Calculated properties

Task: estimate the HSE06 result for Sr₆Si₂O [P2₁/c].
Answer: computed band gap 0.6 eV

Task: estimate the r²SCAN result for FeGaGe [Fddd].
Answer: computed band gap 0.0 eV

Task: estimate the r²SCAN result for Li₃TlCl₆ [C2/m].
Answer: computed band gap 2.9 eV

Task: estimate the r²SCAN+rVV10 result for NbIn31Sn16S16 [P1] (no spin).
Answer: computed band gap 0.1 eV

Task: estimate the HSE06+D3 result for SrGa₂As₂O₇ [R32].
Answer: computed band gap 5.4 eV

Q: What does r²SCAN give for InSiSe₃ [P3̄1m]?
A: The computed band gap is 1.4 eV.

Q: What does HSE06 give for K₂SO₄ [Pnma]?
A: The computed band gap is 7.1 eV.

Q: What does r²SCAN give for LaMoGe₃ [P6₃/mmc]?
A: The computed band gap is 0.0 eV.

Task: estimate the rev-vdW-DF2 result for NbSeS [P3̄m1].
Answer: computed band gap 0.0 eV

Task: estimate the DD-RSH-CAM with spin-orbit coupling result for pyrite-type MgTe₂.
Answer: computed band gap 1.9 eV

Task: estimate the HSE06 result for Nd(HCO₂)₃ [R3m] (remark: 4f levels left out).
Answer: computed band gap 6.0 eV

Task: estimate the r²SCAN+rVV10 result for CsHg₂Pb₄ [Cmmm].
Answer: computed band gap 0.0 eV

Q: What does r²SCAN+rVV10 give for PmAgGa₃ [I4̄m2] (remark: 4f levels left out)?
A: The computed band gap is 0.0 eV.

Task: estimate the r²SCAN+D4 result for HgAs [P3̄m1].
Answer: computed band gap 0.6 eV

Task: estimate the r²SCAN result for CaY₂O₄ [Fd3̄m].
Answer: computed band gap 4.8 eV

Task: estimate the r²SCAN result for Mg₂ScSbO₆ [R3].
Answer: computed band gap 4.6 eV